Q: What does SCAN+rVV10 give for a (11-20)-oriented surface of CaScB4 (calcium scandium boride) (P6/mmm, hexagonal) (9.5 Å thick)?
A: The N(E) within ~0.2 eV of EF is 0.220 states/eV per atom.

Task: estimate the WC result for an iridium(0001) slab (P6_3/mmc, hexagonal) (11.1 Å thick).
Answer: N(E) within ~0.2 eV of EF 1.234 states/eV per atom